[HSE06] orthorhombic La2Al3Si (space group No. 25): polycrystalline shear modulus in the Voigt-Reuss-Hill approximation = 59.83 GPa, polycrystalline Young's modulus (Hill) = 141.3 GPa, Poisson's ratio ν_H in the Hill approximation = 0.181, polycrystalline longitudinal sound velocity = 5.877 km s⁻¹, isotropic aggregate V_S = 3.669 km s⁻¹, Debye temperature from elastic wave velocities = 416.7 K
[PET-MAD-S 1.6 (machine-learned potential)] Y2Zn6Mg (space group P-3m1): polycrystalline shear modulus in the Voigt-Reuss-Hill approximation = 21.81 GPa, polycrystalline Young's modulus (Hill) = 58.93 GPa, elastic constant C11 = 90.24 GPa, elastic constant C12 = 45.69 GPa, elastic constant C13 = 54.31 GPa, elastic constant C33 = 110.1 GPa
[PET-MAD-S 1.6 (machine-learned potential)] monoclinic Ba3SrLi3AgAs4 (space group No. 8): polycrystalline shear modulus in the Voigt-Reuss-Hill approximation = 31.17 GPa, polycrystalline Young's modulus (Hill) = 74.85 GPa, frequency of the highest optical mode at Γ in the computed cell = 371.3 cm-1, mixing enthalpy with respect to Imm2 Ba4Li3AgAs4 and Imm2 Sr4Li3AgAs4 = 5.811 meV atom⁻¹, Poisson's ratio ν_H in the Hill approximation = 0.201, polycrystalline longitudinal sound velocity = 4.148 km s⁻¹
[SevenNet-l3i5 (machine-learned potential)] tetragonal Ag2AlGaS4 (space group No. 82): polycrystalline shear modulus in the Voigt-Reuss-Hill approximation = 17.85 GPa, polycrystalline Young's modulus (Hill) = 48.91 GPa, frequency of the highest optical mode at Γ in the computed cell = 407.2 cm-1, mixing enthalpy with respect to I-42d AgGaS2 and I-42d AgAlS2 = 0.810 meV atom⁻¹, Poisson's ratio ν_H in the Hill approximation = 0.370, polycrystalline longitudinal sound velocity = 4.552 km s⁻¹
[PET-OMat-S (machine-learned potential)] tetragonal Sc3CoNiZn (space group No. 139): polycrystalline shear modulus in the Voigt-Reuss-Hill approximation = 39.49 GPa, polycrystalline Young's modulus (Hill) = 103.7 GPa, frequency of the highest optical mode at Γ in the computed cell = 264.6 cm-1, mixing enthalpy with respect to P4/mmm Sc3Co2Zn and P4/mmm Sc3Ni2Zn = 7.533 meV atom⁻¹, Poisson's ratio ν_H in the Hill approximation = 0.313, polycrystalline longitudinal sound velocity = 5.234 km s⁻¹
[PBEsol] tetragonal CdZn3O4 (space group No. 115): polycrystalline shear modulus in the Voigt-Reuss-Hill approximation = 30.80 GPa, polycrystalline Young's modulus (Hill) = 85.82 GPa, elastic constant C11 = 192.4 GPa, elastic constant C12 = 82.04 GPa, elastic constant C13 = 124.2 GPa
[PBEsol] Cd3Zn3SeTe5 (space group P3m1): polycrystalline shear modulus in the Voigt-Reuss-Hill approximation = 16.85 GPa, polycrystalline Young's modulus (Hill) = 45.01 GPa, elastic constant C11 = 66.59 GPa, elastic constant C12 = 34.57 GPa, elastic constant C13 = 30.17 GPa
[PBEsol] tetragonal Fr2K2OCl2 (space group No. 139): polycrystalline shear modulus in the Voigt-Reuss-Hill approximation = 5.74 GPa, polycrystalline Young's modulus (Hill) = 15.20 GPa, elastic constant C11 = 37.02 GPa, elastic constant C12 = 9.39 GPa, elastic constant C13 = 4.87 GPa
[PBEsol] La2Ti2O7 (space group C2/m): polycrystalline shear modulus in the Voigt-Reuss-Hill approximation = 25.35 GPa, polycrystalline Young's modulus (Hill) = 69.79 GPa, Poisson's ratio ν_H in the Hill approximation = 0.376, polycrystalline longitudinal sound velocity = 5.322 km s⁻¹, isotropic aggregate V_S = 2.369 km s⁻¹
[PET-MAD-S 1.6 (machine-learned potential)] trigonal Sr2CN2F2 (space group No. 164): polycrystalline shear modulus in the Voigt-Reuss-Hill approximation = 14.61 GPa, polycrystalline Young's modulus (Hill) = 40.95 GPa, elastic constant C11 = 102.5 GPa, elastic constant C12 = 43.18 GPa, elastic constant C13 = 52.05 GPa, elastic constant C33 = 127.1 GPa
[SevenNet-0+D3(BJ) (machine-learned potential)] Bi2Sb2SeTe5 (space group C2/m): polycrystalline shear modulus in the Voigt-Reuss-Hill approximation = 11.53 GPa, polycrystalline Young's modulus (Hill) = 31.52 GPa, frequency of the highest optical mode at Γ in the computed cell = 161.8 cm-1, mixing enthalpy with respect to C2/m Sb4SeTe5 and C2/m Bi4SeTe5 = 4.237 meV atom⁻¹, Poisson's ratio ν_H in the Hill approximation = 0.367
[MACE-MPA-0 (machine-learned potential)] Ba2SmZrO6 (space group C2/m): polycrystalline shear modulus in the Voigt-Reuss-Hill approximation = 36.67 GPa, polycrystalline Young's modulus (Hill) = 98.17 GPa, Poisson's ratio ν_H in the Hill approximation = 0.339, polycrystalline longitudinal sound velocity = 4.990 km s⁻¹, isotropic aggregate V_S = 2.465 km s⁻¹, Debye temperature from elastic wave velocities = 321.4 K
[PET-OMAD-S (machine-learned potential)] orthorhombic CaMgPb (space group No. 62): polycrystalline shear modulus in the Voigt-Reuss-Hill approximation = 25.97 GPa, polycrystalline Young's modulus (Hill) = 62.87 GPa, Poisson's ratio ν_H in the Hill approximation = 0.211, polycrystalline longitudinal sound velocity = 3.582 km s⁻¹, isotropic aggregate V_S = 2.168 km s⁻¹, Debye temperature from elastic wave velocities = 237.2 K
[PBEsol] rhombohedral NaScIn2Cl6 (space group No. 146): polycrystalline shear modulus in the Voigt-Reuss-Hill approximation = 5.95 GPa, polycrystalline Young's modulus (Hill) = 16.09 GPa, elastic constant C11 = 31.99 GPa, elastic constant C12 = 22.59 GPa, elastic constant C13 = 13.96 GPa
[SevenNet-l3i5 (machine-learned potential)] monoclinic W2TiC2Si (space group No. 8) (remark: doubtful: it relaxed to a cell whose proportions differ from the given one's by over 8%): polycrystalline shear modulus in the Voigt-Reuss-Hill approximation = 70.91 GPa, polycrystalline Young's modulus (Hill) = 192.6 GPa, Poisson's ratio ν_H in the Hill approximation = 0.358, polycrystalline longitudinal sound velocity = 5.446 km s⁻¹, isotropic aggregate V_S = 2.559 km s⁻¹, Debye temperature from elastic wave velocities = 375.1 K
[PET-MAD-S 1.6 (machine-learned potential)] trigonal SrAl2C2 (space group No. 164): polycrystalline shear modulus in the Voigt-Reuss-Hill approximation = 102.3 GPa, polycrystalline Young's modulus (Hill) = 236.3 GPa, elastic constant C11 = 261.5 GPa, elastic constant C12 = 44.09 GPa, elastic constant C13 = 47.61 GPa, elastic constant C33 = 227.5 GPa